Relaxed structures from a DFT study of Si on Se's site in free-standing monolayer 1T-HfSe2

They can include metastable forms and reference structures, such as a clean host or a free molecule. Learned potentials proposed many of the starting structures, and made any amorphous part.

A slab (Hf36Se71Si, charge +2), relaxed in r2SCAN+rVV10:
108
Lattice="22.5286 0 0 -11.2643 19.5103 0 0 0 19" pbc="T T F"
Se 0.172 4.465 7.674
Se 18.439 4.507 7.684
Se -1.918 7.691 7.841
Se 1.989 7.661 7.932
Se 3.877 4.362 7.992
Se 16.754 7.668 7.987
Se -3.821 10.901 8.004
Se 0.019 10.907 7.967
Se 16.959 1.047 8.077
Se 13.137 1.103 8.145
Se 14.935 4.338 8.096
Se 5.674 7.571 8.122
Se 7.522 10.789 8.144
Se 14.948 10.847 8.11
Se 3.809 10.857 8.054
Se 9.383 13.977 8.127
Se 13.12 14.036 8.142
Se -5.677 14.109 8.11
Se -1.895 14.14 8.057
Se 1.894 14.124 8.058
Se 5.656 14.07 8.092
Se 11.253 17.151 8.065
Se 3.768 17.349 8.084
Se 7.535 17.295 8.078
Se -3.775 17.365 8.127
Se -0.006 17.374 8.111
Se 1.765 1.025 8.184
Se 5.617 1.084 8.158
Se 9.377 1.1 8.178
Se 20.776 1.1 8.17
Se 7.513 4.322 8.192
Se 11.249 4.326 8.202
Se 9.382 7.555 8.198
Se 13.089 7.57 8.161
Se 11.245 10.787 8.174
Se -7.543 17.327 8.151
Hf -1.96 3.752 8.842
Hf 2.009 3.38 9.342
Hf 0.026 6.666 9.337
Hf -3.839 6.661 9.41
Hf 16.891 3.3 9.494
Hf -1.888 9.835 9.459
Hf 1.883 9.821 9.532
Hf 15.032 -0.002 9.639
Hf 3.777 6.577 9.631
Hf 16.865 9.8 9.605
Hf -3.756 13.04 9.608
Hf -0.002 13.047 9.58
Hf 3.748 13.018 9.626
Hf 5.62 16.226 9.636
Hf 1.88 16.272 9.641
Hf 7.509 19.421 9.642
Hf 5.674 3.236 9.745
Hf 13.148 3.237 9.748
Hf 14.978 6.522 9.676
Hf 13.115 9.738 9.737
Hf 5.641 9.768 9.683
Hf 11.243 12.941 9.74
Hf 7.497 12.968 9.698
Hf 15.024 12.968 9.697
Hf 9.356 16.141 9.66
Hf 13.187 16.112 9.722
Hf -5.624 16.259 9.678
Hf -1.873 16.271 9.662
Hf 11.334 19.127 9.662
Hf -7.504 19.497 9.687
Hf -3.752 19.498 9.711
Hf 0.006 19.506 9.703
Hf 9.403 3.243 9.765
Hf 7.508 6.491 9.757
Hf 11.25 6.484 9.771
Hf 9.375 9.718 9.753
Si -1.1 1.91 10.412
Se -1.867 5.417 10.782
Se 19.098 2.236 11.028
Se 1.74 5.382 10.981
Se -0.035 8.66 11.014
Se 3.584 2.242 11.136
Se 17.004 5.418 11.07
Se -3.718 8.67 11.061
Se -1.871 11.902 11.115
Se 1.85 11.916 11.146
Se 15.15 2.19 11.176
Se 5.552 5.43 11.247
Se 3.674 8.674 11.177
Se 15.065 8.662 11.227
Se -5.601 11.912 11.206
Se 5.582 11.909 11.232
Se 7.468 15.138 11.231
Se -3.75 15.164 11.214
Se 0.007 15.165 11.19
Se 3.752 15.171 11.198
Se 9.354 18.278 11.224
Se 1.918 18.424 11.221
Se 5.657 18.424 11.203
Se 7.472 2.149 11.302
Se 11.28 2.146 11.299
Se 9.369 5.405 11.326
Se 13.184 5.416 11.287
Se 7.464 8.666 11.29
Se 11.261 8.658 11.314
Se 9.357 11.9 11.29
Se 13.156 11.896 11.281
Se -7.489 15.144 11.273
Se 11.252 15.122 11.256
Se -9.382 18.374 11.288
Se -5.663 18.425 11.258
Se -1.877 18.412 11.254

A slab (Hf36Se71Si, charge +2), relaxed in r2SCAN+rVV10:
108
Lattice="22.5286 0 0 -11.2643 19.5103 0 0 0 19" pbc="T T F"
Se 0.001 4.448 7.588
Se 1.823 1.062 7.787
Se 20.705 1.061 7.785
Se 3.839 4.415 7.755
Se 18.688 4.415 7.753
Se -1.919 7.653 7.816
Se 1.919 7.653 7.816
Se 11.264 17.14 7.806
Se 5.638 1.098 7.891
Se 16.89 1.097 7.89
Se 5.691 7.624 7.932
Se 16.837 7.624 7.932
Se 0 10.878 7.903
Se -7.524 17.298 7.916
Se -3.757 17.348 7.94
Se 3.757 17.348 7.94
Se 7.523 17.298 7.916
Se 9.39 1.106 7.964
Se 13.138 1.107 7.965
Se 7.522 4.36 7.968
Se 11.264 4.36 8.009
Se 15.005 4.359 7.967
Se 9.396 7.597 8.04
Se 13.131 7.597 8.04
Se 7.532 10.829 8.024
Se 14.996 10.829 8.023
Se -3.793 10.861 7.953
Se 3.793 10.862 7.954
Se 9.396 14.039 8.007
Se 13.132 14.039 8.007
Se -5.655 14.078 7.98
Se -1.886 14.107 7.952
Se 1.885 14.107 7.953
Se 5.655 14.078 7.98
Se 0 17.359 7.959
Se 11.264 10.821 8.062
Hf -1.917 3.332 9.048
Hf 1.915 3.333 9.051
Hf 0 6.544 9.239
Hf 11.264 19.232 9.152
Hf 3.806 6.568 9.349
Hf 18.724 6.565 9.349
Hf -1.873 9.788 9.447
Hf 1.869 9.788 9.447
Hf -7.514 19.507 9.392
Hf 7.511 19.507 9.391
Hf 7.504 0.004 9.485
Hf 11.263 0.005 9.522
Hf 15.023 0.002 9.485
Hf 13.138 3.25 9.541
Hf 5.64 3.252 9.466
Hf 9.388 3.251 9.541
Hf 16.886 3.252 9.465
Hf -3.744 13.025 9.515
Hf -0.001 13.029 9.498
Hf 3.743 13.024 9.515
Hf -9.337 16.182 9.533
Hf 9.336 16.183 9.532
Hf -5.616 16.267 9.493
Hf -1.874 16.273 9.514
Hf 1.873 16.272 9.514
Hf 5.615 16.264 9.493
Hf 7.527 6.503 9.576
Hf 11.264 6.505 9.604
Hf 15.001 6.502 9.575
Hf 9.389 9.748 9.626
Hf 13.14 9.749 9.625
Hf -5.631 9.78 9.56
Hf 5.63 9.782 9.561
Hf -7.495 12.986 9.575
Hf 7.496 12.985 9.575
Hf 11.264 12.98 9.619
Se 18.981 2.234 10.85
Se 3.548 2.234 10.851
Se -1.77 5.314 10.899
Se 1.767 5.314 10.902
Se 0 8.599 10.936
Se -9.477 18.51 10.916
Se 9.477 18.509 10.916
Se 5.532 5.417 11.01
Se 16.996 5.416 11.01
Se -3.703 8.612 11.014
Se 3.703 8.612 11.014
Se -1.866 11.907 11.049
Se 1.865 11.907 11.049
Se -5.695 18.472 11.015
Se 5.695 18.472 11.015
Se 7.44 2.175 11.054
Se 11.264 2.167 11.095
Se 15.087 2.175 11.054
Se 9.363 5.4 11.132
Se 13.165 5.4 11.132
Se 7.471 8.658 11.135
Se 15.058 8.657 11.135
Se -5.603 11.926 11.115
Se 5.602 11.926 11.115
Se -7.498 15.205 11.101
Se -3.762 15.196 11.069
Se 0 15.184 11.068
Se 3.761 15.196 11.069
Se 7.498 15.205 11.101
Se 11.264 15.206 11.094
Se -1.901 18.446 11.064
Se 1.901 18.446 11.064
Se 11.264 8.658 11.177
Se 9.368 11.929 11.163
Se 13.161 11.929 11.162
Si -0.003 3.653 11.412

A slab (Hf36Se71Si, charge +2), relaxed in r2SCAN+rVV10:
108
Lattice="22.5286 0 0 -11.2643 19.5103 0 0 0 19" pbc="T T F"
Se 0.006 4.462 7.677
Se 3.902 4.402 7.769
Se 18.632 4.403 7.763
Se -1.934 7.667 7.774
Se 1.942 7.667 7.777
Se 0.004 10.909 7.812
Se 5.694 7.605 7.888
Se 16.84 7.606 7.884
Se 7.538 10.82 7.932
Se 14.996 10.821 7.931
Se -3.796 10.886 7.862
Se 3.803 10.885 7.864
Se -5.662 14.119 7.94
Se -1.888 14.145 7.886
Se 1.895 14.145 7.886
Se 5.669 14.118 7.94
Se 0.003 17.38 7.939
Se 5.547 1.061 8.046
Se 9.37 1.097 7.99
Se 13.164 1.097 7.989
Se 16.987 1.06 8.042
Se 7.509 4.317 7.985
Se 11.267 4.321 7.995
Se 15.024 4.317 7.982
Se 9.403 7.564 7.971
Se 13.13 7.564 7.969
Se 11.267 10.802 7.975
Se 9.392 14.01 7.969
Se 13.143 14.01 7.969
Se 11.268 17.149 8.001
Se -3.783 17.373 7.961
Se 3.79 17.372 7.959
Se -7.558 17.394 8.06
Se 7.565 17.393 8.058
Se 1.627 1.023 8.321
Se 20.91 1.022 8.317
Hf -1.994 3.544 9.176
Hf 2.001 3.543 9.183
Hf 0.003 6.636 9.243
Hf -3.795 6.621 9.396
Hf 3.801 6.621 9.401
Hf -1.87 9.824 9.352
Hf 1.876 9.824 9.354
Hf -3.736 13.029 9.439
Hf 3.742 13.029 9.44
Hf 0.003 13.054 9.413
Hf 7.511 0.004 9.537
Hf 11.267 0.006 9.526
Hf 15.024 0.004 9.535
Hf 7.523 6.498 9.526
Hf 15.012 6.498 9.523
Hf 9.39 9.713 9.535
Hf 13.144 9.713 9.534
Hf -5.638 9.777 9.459
Hf 5.644 9.777 9.462
Hf -7.474 12.941 9.519
Hf 7.48 12.941 9.519
Hf -5.611 16.248 9.521
Hf 5.618 16.248 9.52
Hf -1.871 16.281 9.487
Hf 1.878 16.282 9.486
Hf 5.653 3.258 9.563
Hf 9.395 3.253 9.561
Hf 13.14 3.254 9.559
Hf 16.883 3.258 9.559
Hf 11.267 6.49 9.552
Hf 11.268 12.907 9.576
Hf 13.218 16.05 9.561
Hf 9.318 16.05 9.56
Hf -7.489 19.495 9.71
Hf 7.496 19.495 9.705
Hf 11.269 18.812 9.922
Si -0.001 1.819 10.091
Se -1.818 5.472 10.865
Se 1.822 5.473 10.869
Se 0.002 8.7 10.891
Se 3.583 2.321 11.004
Se 18.953 2.322 10.999
Se 5.574 5.474 11.032
Se 16.962 5.474 11.028
Se -3.703 8.699 10.971
Se 3.709 8.7 10.975
Se -5.58 11.904 11.042
Se -1.858 11.932 10.969
Se 1.864 11.933 10.97
Se 5.587 11.905 11.044
Se -3.734 15.166 11.046
Se 0.003 15.174 11.023
Se 3.741 15.168 11.046
Se 7.477 2.177 11.11
Se 11.268 2.164 11.108
Se 15.06 2.178 11.107
Se 9.373 5.424 11.105
Se 13.163 5.424 11.104
Se 7.477 8.674 11.063
Se 11.268 8.655 11.101
Se 15.059 8.674 11.061
Se 9.363 11.878 11.097
Se 13.172 11.878 11.096
Se -7.447 15.092 11.114
Se 7.453 15.094 11.113
Se 11.267 15.083 11.119
Se -1.876 18.424 11.077
Se 1.884 18.424 11.076
Se -5.597 18.407 11.154
Se 5.604 18.409 11.151
Se -9.246 18.219 11.323
Se 9.252 18.221 11.32

A slab (Hf36Se71Si, charge +2, net moment 2 μB), relaxed in r2SCAN+rVV10:
108
Lattice="22.5286 0 0 -11.2643 19.5103 0 0 0 19" pbc="T T F"
Se 0.004 4.389 7.742
Se 20.698 1.063 7.843
Se 3.887 4.43 7.825
Se 18.64 4.431 7.818
Se 1.833 1.072 7.855
Se 16.875 1.103 7.947
Se -1.932 7.637 7.887
Se 1.94 7.641 7.883
Se 11.267 17.134 7.857
Se 5.652 1.105 7.956
Se 9.395 1.115 8.032
Se 13.133 1.114 8.029
Se 7.539 4.366 8.045
Se 14.988 4.368 8.043
Se 5.698 7.629 8.027
Se 16.832 7.631 8.025
Se -3.798 10.856 8.02
Se 0.001 10.874 7.964
Se 3.799 10.856 8.016
Se -5.657 14.075 8.043
Se -1.889 14.107 8.008
Se 1.89 14.106 8.006
Se 5.658 14.073 8.037
Se -7.519 17.298 7.975
Se -3.756 17.349 8
Se 3.755 17.348 7.995
Se 7.52 17.294 7.969
Se -0.001 17.361 8.015
Se 11.264 4.37 8.088
Se 9.402 7.6 8.12
Se 13.131 7.6 8.122
Se 7.538 10.832 8.098
Se 11.267 10.818 8.134
Se 14.994 10.83 8.102
Se 9.397 14.039 8.068
Se 13.136 14.039 8.07
Hf 2.006 3.321 9.138
Hf 20.523 3.313 9.114
Hf 11.264 19.216 9.203
Hf 0.007 6.607 9.291
Hf 18.714 6.553 9.446
Hf 7.492 19.498 9.443
Hf 7.512 -0.001 9.545
Hf 16.855 3.25 9.54
Hf 5.678 3.255 9.549
Hf 3.8 6.543 9.457
Hf -1.878 9.801 9.513
Hf 1.884 9.802 9.516
Hf 0.002 13.03 9.546
Hf 5.616 16.258 9.547
Hf -7.496 19.502 9.45
Hf 3.75 19.506 9.541
Hf 11.264 0.002 9.584
Hf 9.399 3.254 9.62
Hf 13.133 3.251 9.617
Hf -5.627 9.772 9.642
Hf 5.624 9.762 9.636
Hf -7.492 12.978 9.647
Hf -3.747 13.026 9.578
Hf 3.752 13.023 9.577
Hf 7.491 12.972 9.643
Hf -9.332 16.177 9.592
Hf 9.332 16.174 9.59
Hf -5.614 16.262 9.553
Hf -1.871 16.269 9.569
Hf 1.873 16.267 9.567
Hf 7.531 6.515 9.658
Hf 11.261 6.511 9.692
Hf 14.99 6.511 9.661
Hf 9.389 9.756 9.702
Hf 13.139 9.755 9.706
Hf 11.264 12.985 9.681
Se 3.588 2.219 10.934
Se 18.939 2.216 10.921
Se -1.745 5.358 10.989
Se 1.772 5.388 10.991
Se 0 8.625 11.003
Se -9.476 18.511 10.969
Se 9.474 18.513 10.964
Se 7.458 2.166 11.133
Se 15.073 2.165 11.128
Si -0.012 3.589 11.127
Se 5.547 5.412 11.1
Se 16.991 5.41 11.095
Se -3.697 8.624 11.093
Se 3.701 8.635 11.097
Se -1.862 11.914 11.109
Se 1.864 11.916 11.109
Se -3.758 15.197 11.129
Se 0.001 15.182 11.122
Se 3.76 15.198 11.126
Se -1.898 18.44 11.126
Se 1.9 18.44 11.123
Se -5.688 18.47 11.078
Se 5.688 18.47 11.072
Se 11.265 2.159 11.17
Se 9.368 5.402 11.215
Se 13.164 5.4 11.216
Se 7.475 8.664 11.218
Se 15.056 8.662 11.22
Se -5.598 11.936 11.187
Se 5.601 11.937 11.183
Se 9.37 11.938 11.234
Se 13.159 11.939 11.236
Se -7.496 15.213 11.164
Se 7.496 15.214 11.16
Se 11.264 15.211 11.153
Se 11.264 8.668 11.258

A slab (Hf36Se71Si, net moment 2 μB), relaxed in r2SCAN+rVV10:
108
Lattice="22.5286 0 0 -11.2643 19.5103 0 0 0 19" pbc="T T F"
Se 1.891 1.072 7.922
Se 20.662 1.074 7.913
Se 0.012 4.379 7.879
Se 18.725 4.38 7.902
Se -1.884 7.614 7.937
Se 11.273 17.267 7.929
Se 5.637 1.088 7.977
Se 9.388 1.091 7.99
Se 13.141 1.092 7.983
Se 16.895 1.092 7.955
Se 3.764 4.347 7.964
Se 7.499 4.336 8.005
Se 11.257 4.337 8.001
Se 15.01 4.34 7.978
Se 1.893 7.603 7.964
Se 5.631 7.583 8.004
Se 9.376 7.579 8.011
Se 13.127 7.583 7.995
Se 16.872 7.604 7.966
Se -3.762 10.848 7.968
Se 3.765 10.842 7.988
Se 7.508 10.829 8.003
Se 11.255 10.824 7.996
Se 15.008 10.833 7.984
Se 0.006 10.85 7.969
Se -5.633 14.085 7.973
Se -1.876 14.095 7.975
Se 1.885 14.095 7.98
Se 5.639 14.086 7.985
Se 9.384 14.071 7.984
Se 13.144 14.062 7.976
Se -7.501 17.331 7.956
Se -3.75 17.345 7.975
Se 0.005 17.349 7.98
Se 3.76 17.344 7.973
Se 7.518 17.329 7.957
Hf -1.886 3.298 9.384
Hf 1.844 3.251 9.449
Hf 11.286 19.463 9.429
Hf 11.268 0.001 9.541
Hf 15.029 0.004 9.524
Hf 18.786 0.003 9.488
Hf 13.142 3.254 9.548
Hf 16.903 3.263 9.513
Hf -3.748 6.514 9.496
Hf -0.007 6.522 9.489
Hf 3.737 6.499 9.547
Hf 15.02 6.51 9.538
Hf -5.633 9.756 9.531
Hf -1.881 9.765 9.515
Hf 1.875 9.763 9.531
Hf 13.141 9.753 9.55
Hf -3.756 13.008 9.532
Hf 0.001 13.013 9.53
Hf 3.758 13.01 9.542
Hf 11.267 12.998 9.542
Hf 15.018 13.005 9.537
Hf -9.383 16.252 9.517
Hf -5.632 16.252 9.525
Hf -1.875 16.26 9.532
Hf 1.882 16.263 9.534
Hf 5.64 16.262 9.527
Hf 9.396 16.253 9.528
Hf -7.508 19.495 9.518
Hf -3.755 19.508 9.536
Hf 5.609 3.24 9.552
Hf 9.377 3.25 9.557
Hf 7.499 6.497 9.57
Hf 11.26 6.502 9.564
Hf 9.383 9.749 9.565
Hf 5.628 9.752 9.559
Hf 7.513 13.005 9.552
Si -0.058 2.125 10.998
Se 18.842 2.184 11.028
Se -1.877 5.421 11.025
Se 9.405 18.451 11.047
Se 3.695 2.162 11.062
Se 7.495 2.159 11.103
Se 11.269 2.165 11.104
Se 15.047 2.171 11.084
Se 1.834 5.391 11.057
Se 5.606 5.409 11.109
Se 9.38 5.411 11.12
Se 13.149 5.417 11.106
Se 16.914 5.42 11.071
Se -3.75 8.671 11.071
Se -0.008 8.668 11.068
Se 3.737 8.667 11.101
Se 7.5 8.669 11.121
Se 11.265 8.669 11.117
Se 15.025 8.67 11.1
Se -5.628 11.922 11.09
Se -1.876 11.924 11.083
Se 1.874 11.927 11.091
Se 5.628 11.927 11.107
Se 9.388 11.924 11.11
Se 13.144 11.921 11.103
Se -7.504 15.17 11.084
Se -3.753 15.177 11.087
Se 0.004 15.179 11.089
Se 3.763 15.185 11.09
Se 7.516 15.186 11.092
Se 11.269 15.176 11.086
Se -9.383 18.412 11.053
Se -5.639 18.422 11.083
Se -1.877 18.426 11.093
Se 1.89 18.432 11.089
Se 5.655 18.441 11.069

A slab (Hf36Se71Si), relaxed in r2SCAN+rVV10:
108
Lattice="22.5286 0 0 -11.2643 19.5103 0 0 0 19" pbc="T T F"
Se 3.701 4.305 7.842
Se 1.941 0.948 7.861
Se 5.665 1.065 7.891
Se 9.41 1.078 7.926
Se 7.479 4.323 7.917
Se 11.244 4.328 7.941
Se 18.635 4.435 7.898
Se -0.088 4.459 7.867
Se -1.93 7.642 7.923
Se 1.876 7.626 7.896
Se 5.604 7.568 7.919
Se 9.364 7.575 7.932
Se 13.115 7.584 7.947
Se 16.842 7.627 7.932
Se 7.491 10.826 7.944
Se 11.248 10.818 7.947
Se 14.996 10.825 7.935
Se -3.773 10.857 7.933
Se 0.007 10.866 7.921
Se 3.761 10.861 7.93
Se 13.149 14.023 7.93
Se -5.625 14.065 7.93
Se -1.858 14.101 7.926
Se 1.902 14.111 7.942
Se 11.28 17.173 7.894
Se -7.488 17.269 7.918
Se -3.727 17.334 7.917
Se 0.031 17.353 7.94
Se 13.184 1.087 7.957
Se 17.005 1.074 8.041
Se 14.987 4.348 7.966
Se 5.655 14.125 7.959
Se 9.38 14.057 7.966
Se 3.8 17.368 7.977
Se 7.554 17.442 8.041
Se 20.9 1.229 8.412
Hf 1.784 3.197 9.349
Hf 5.582 3.234 9.442
Hf 3.715 6.47 9.445
Hf -0.002 6.567 9.431
Hf -7.456 19.477 9.424
Hf 7.528 0.001 9.48
Hf 11.278 0.011 9.5
Hf 15.045 0.029 9.537
Hf 9.38 3.247 9.484
Hf 13.155 3.254 9.512
Hf 16.911 3.278 9.547
Hf -2.029 3.625 9.518
Hf 7.466 6.479 9.471
Hf 11.227 6.489 9.494
Hf 14.97 6.503 9.521
Hf 18.685 6.639 9.501
Hf 9.356 9.731 9.494
Hf 13.11 9.738 9.516
Hf -1.865 9.802 9.47
Hf 1.887 9.77 9.486
Hf 5.625 9.753 9.488
Hf 16.868 9.791 9.503
Hf -3.732 13.02 9.479
Hf 0.024 13.032 9.488
Hf 3.771 13.013 9.504
Hf 7.519 13.02 9.514
Hf 11.239 12.966 9.519
Hf 15.035 12.965 9.501
Hf 13.215 16.115 9.496
Hf -5.585 16.246 9.465
Hf -1.844 16.267 9.485
Hf 1.915 16.281 9.506
Hf 5.671 16.266 9.538
Hf 9.418 16.262 9.545
Hf -11.016 19.195 9.512
Hf 18.804 0.018 9.74
Si -0.4 1.935 10.557
Se 3.654 2.158 10.966
Se 7.458 2.166 11.017
Se 1.82 5.334 10.968
Se 5.581 5.389 11.011
Se 9.349 5.407 11.043
Se 3.728 8.627 11.021
Se 7.481 8.645 11.044
Se 0 8.708 11.029
Se -1.864 11.946 11.044
Se 1.887 11.935 11.049
Se -3.73 15.177 11.042
Se -5.601 18.408 11.023
Se -1.863 18.429 11.045
Se 11.233 2.17 11.054
Se 14.986 2.182 11.09
Se 18.71 2.283 11.15
Se 13.11 5.425 11.071
Se 16.873 5.482 11.073
Se -1.883 5.602 11.114
Se -3.764 8.736 11.066
Se 11.233 8.654 11.06
Se 15.003 8.688 11.064
Se -5.615 11.935 11.064
Se 5.619 11.896 11.056
Se 9.377 11.894 11.072
Se 13.147 11.902 11.063
Se -7.458 15.136 11.062
Se 7.507 15.141 11.091
Se 11.308 15.125 11.071
Se 0.017 15.185 11.051
Se 3.77 15.183 11.069
Se -9.232 18.331 11.108
Se 9.456 18.314 11.149
Se 1.891 18.436 11.068
Se 5.628 18.424 11.158

A slab (Hf36Se71Si, charge +1, net moment 1 μB), relaxed in r2SCAN+rVV10:
108
Lattice="22.5286 0 0 -11.2643 19.5103 0 0 0 19" pbc="T T F"
Se 18.574 4.451 7.848
Se 11.264 17.11 7.847
Se 1.933 0.992 7.862
Se 5.674 1.09 7.921
Se 3.759 4.338 7.888
Se -0.053 4.427 7.865
Se -1.927 7.638 7.909
Se 1.903 7.62 7.921
Se 16.81 7.63 7.945
Se -3.784 10.851 7.928
Se 0.016 10.864 7.918
Se 13.135 13.995 7.944
Se -5.636 14.059 7.928
Se -1.857 14.102 7.919
Se -7.491 17.275 7.909
Se -3.725 17.344 7.918
Se 9.413 1.1 7.971
Se 13.172 1.103 7.996
Se 16.976 1.082 8.029
Se 7.492 4.336 7.998
Se 11.24 4.34 8.019
Se 14.959 4.354 8.006
Se 5.623 7.571 7.997
Se 9.363 7.573 8.029
Se 13.093 7.581 8.017
Se 7.501 10.816 8.019
Se 11.235 10.8 8.017
Se 14.975 10.814 7.965
Se 3.782 10.853 7.971
Se 9.372 14.029 8.005
Se 1.912 14.11 7.952
Se 5.663 14.108 7.996
Se 0.034 17.363 7.953
Se 3.798 17.367 7.988
Se 7.547 17.413 8.028
Se 20.88 1.217 8.332
Hf 1.886 3.258 9.323
Hf -2.079 3.655 9.394
Hf 0.002 6.586 9.424
Hf -11.013 19.137 9.389
Hf -7.437 19.47 9.424
Hf 11.278 0.003 9.531
Hf 15.033 0.019 9.548
Hf 5.628 3.232 9.524
Hf 16.868 3.278 9.549
Hf 3.738 6.51 9.525
Hf 18.673 6.658 9.488
Hf -1.871 9.807 9.455
Hf 1.881 9.786 9.494
Hf 16.863 9.796 9.516
Hf -3.733 13.019 9.47
Hf 0.019 13.033 9.484
Hf 3.764 13.017 9.531
Hf 15.037 12.958 9.517
Hf 13.224 16.094 9.487
Hf -5.584 16.239 9.455
Hf 9.396 16.226 9.548
Hf -1.846 16.262 9.484
Hf 1.906 16.275 9.517
Hf 5.656 16.261 9.548
Hf -3.726 19.498 9.496
Hf 9.384 3.246 9.562
Hf 13.132 3.256 9.578
Hf 7.484 6.488 9.577
Hf 11.232 6.494 9.593
Hf 14.965 6.511 9.571
Hf 9.362 9.731 9.592
Hf 13.11 9.738 9.582
Hf 5.627 9.757 9.563
Hf 7.51 12.999 9.576
Hf 11.242 12.957 9.57
Hf 18.783 0.006 9.681
Si -0.445 1.91 10.427
Se 3.639 2.144 10.98
Se 1.799 5.331 10.979
Se -0.013 8.699 11.027
Se -1.867 11.941 11.035
Se -3.734 15.174 11.035
Se -5.614 18.401 11.027
Se 7.465 2.138 11.081
Se 11.243 2.151 11.116
Se 15.017 2.175 11.117
Se 18.779 2.291 11.09
Se 5.573 5.385 11.091
Se 9.353 5.397 11.138
Se 13.125 5.419 11.143
Se 16.893 5.474 11.08
Se -1.898 5.566 11.058
Se 3.706 8.647 11.081
Se -3.755 8.733 11.062
Se 7.473 8.653 11.138
Se 11.245 8.66 11.15
Se 15.021 8.691 11.108
Se -5.605 11.938 11.072
Se 1.871 11.936 11.063
Se 5.607 11.912 11.115
Se 9.378 11.91 11.143
Se 13.159 11.915 11.108
Se -7.457 15.144 11.062
Se 11.31 15.145 11.08
Se 0.011 15.181 11.055
Se 3.767 15.19 11.089
Se 7.515 15.17 11.116
Se -9.272 18.337 11.056
Se -1.869 18.414 11.064
Se 1.897 18.429 11.09
Se 9.497 18.369 11.089
Se 5.648 18.436 11.153

A slab (Hf36Se71Si, charge +1, net moment 3 μB), relaxed in r2SCAN+rVV10:
108
Lattice="22.5286 0 0 -11.2643 19.5103 0 0 0 19" pbc="T T F"
Se 1.887 1.078 7.834
Se 20.641 1.079 7.835
Se 0 4.349 7.837
Se 5.656 1.1 7.927
Se 16.87 1.1 7.924
Se 3.839 4.385 7.877
Se 18.689 4.386 7.875
Se -1.905 7.603 7.929
Se 1.904 7.602 7.93
Se 11.264 17.246 7.875
Se -7.51 17.312 7.926
Se -3.752 17.34 7.95
Se 3.75 17.339 7.947
Se 7.51 17.312 7.923
Se 9.393 1.102 7.978
Se 13.131 1.103 7.976
Se 7.53 4.354 7.998
Se 11.263 4.354 8.02
Se 14.997 4.354 7.995
Se 5.657 7.595 7.998
Se 9.395 7.592 8.043
Se 13.131 7.592 8.042
Se 16.869 7.596 7.996
Se -3.776 10.837 7.98
Se -0.001 10.843 7.952
Se 3.775 10.836 7.98
Se 7.524 10.828 8.02
Se 11.263 10.827 8.04
Se 15.003 10.829 8.019
Se -5.645 14.073 7.978
Se -1.883 14.087 7.963
Se 1.882 14.086 7.962
Se 5.643 14.072 7.976
Se 9.392 14.061 7.992
Se 13.136 14.062 7.993
Se -0.001 17.347 7.961
Hf 1.954 3.3 9.284
Hf 20.567 3.298 9.286
Hf 11.265 19.421 9.286
Hf 0.001 6.522 9.432
Hf -7.497 19.502 9.431
Hf 7.494 19.502 9.428
Hf 5.655 3.244 9.518
Hf 16.865 3.248 9.515
Hf -3.766 6.529 9.52
Hf 3.767 6.53 9.524
Hf -1.876 9.765 9.506
Hf 1.873 9.765 9.505
Hf -3.752 13.009 9.531
Hf -0.001 13.011 9.516
Hf 3.75 13.008 9.53
Hf -9.371 16.236 9.512
Hf 9.368 16.238 9.514
Hf -5.623 16.256 9.503
Hf -1.875 16.256 9.514
Hf 1.872 16.256 9.513
Hf 5.621 16.255 9.5
Hf -3.747 19.502 9.506
Hf 0 19.506 9.528
Hf 3.747 19.502 9.5
Hf 9.392 3.251 9.564
Hf 13.132 3.25 9.564
Hf 7.517 6.507 9.587
Hf 11.264 6.506 9.608
Hf 15.011 6.509 9.586
Hf -5.637 9.762 9.564
Hf 5.636 9.762 9.567
Hf 9.389 9.754 9.607
Hf 13.138 9.755 9.606
Hf -7.506 13.001 9.564
Hf 7.505 13.001 9.562
Hf 11.263 13 9.583
Si 0.001 2.165 10.985
Se 3.674 2.171 10.979
Se 18.853 2.171 10.977
Se -1.843 5.348 10.979
Se 1.84 5.347 10.98
Se -0.001 8.638 11.042
Se -5.663 18.442 11.038
Se 5.661 18.443 11.035
Se -9.431 18.491 10.977
Se 9.428 18.491 10.976
Se 7.483 2.151 11.089
Se 11.264 2.151 11.112
Se 15.044 2.151 11.086
Se 5.6 5.4 11.089
Se 9.376 5.403 11.144
Se 13.151 5.403 11.143
Se 16.926 5.4 11.087
Se -3.73 8.657 11.089
Se 3.728 8.657 11.091
Se 7.492 8.671 11.144
Se 15.036 8.67 11.142
Se -5.62 11.931 11.113
Se -1.871 11.917 11.077
Se 1.87 11.916 11.076
Se 5.618 11.932 11.113
Se 9.378 11.94 11.141
Se 13.148 11.939 11.141
Se -7.511 15.204 11.086
Se -3.758 15.185 11.075
Se 0 15.176 11.074
Se 3.758 15.185 11.073
Se 7.509 15.205 11.085
Se 11.264 15.211 11.084
Se -1.887 18.423 11.075
Se 1.887 18.424 11.073
Se 11.264 8.671 11.166
